Pt3In4 (R-3m), neutral In vacancy, In-rich; r2SCAN meta-GGA; E_form 1.49 eV
LaPdIn2 (Cmcm), neutral La vacancy, La-rich; r2SCAN meta-GGA; E_form 2.56 eV
K3Au3Sb2 (potassium gold antimonide) (R-3m), neutral Va_{K}, potassium-rich environment; r2SCAN meta-GGA; E_form 2.02 eV
Sr6Rh5O15 (R32), neutral O vacancy, O-rich; r2SCAN meta-GGA; E_form 2.36 eV
Fe-Ir compound Fe3Ir8 (C2/m), neutral Va_{Fe}, iron-rich environment; r2SCAN meta-GGA; E_form 2.09 eV
Y-Ir-Cu compound Y4IrCu3 (Pmm2), neutral Va_{Y}, yttrium-rich environment; r2SCAN meta-GGA; E_form 2.76 eV
Ba2CoTeO6 (C2/m), neutral Va_{O}, oxygen-rich environment; r2SCAN+U; E_form 3.44 eV
monoclinic divanadium trioxide, neutral Va_{V}, vanadium-rich environment; r2SCAN+U; E_form 4.01 eV
La3BiSe6 (lanthanum bismuth selenide) (Cmc2_1), neutral Va_{Se}, selenium-rich environment; r2SCAN+rVV10; E_form 2.41 eV
Fe-Pt-Al compound Fe2Pt3Al (Cmmm), neutral Va_{Fe}, iron-rich environment; r2SCAN meta-GGA; E_form 0.24 eV
Ba5SrLa2Fe4O15 (Cc), neutral Va_{O}, oxygen-rich environment; r2SCAN+U; E_form 4.30 eV
BiCu3Se4 (bismuth copper selenide) (I-42m), neutral Va_{Se}, selenium-rich environment; r2SCAN meta-GGA; E_form 0.78 eV
G-phase Ti6Ni7Al16, neutral Va_{Ti}, titanium-rich environment; r2SCAN meta-GGA; E_form 2.74 eV
wurtzite-stannite copper zinc silicon selenide, neutral Va_{Se}, selenium-rich environment; r2SCAN meta-GGA; E_form 2.68 eV
NbCoGe (Pnma), neutral Nb vacancy, Nb-rich; DFT (PBEsol); E_form 3.00 eV
RuAsTe (P21/c), neutral As vacancy, As-rich; r2SCAN+rVV10; E_form 4.17 eV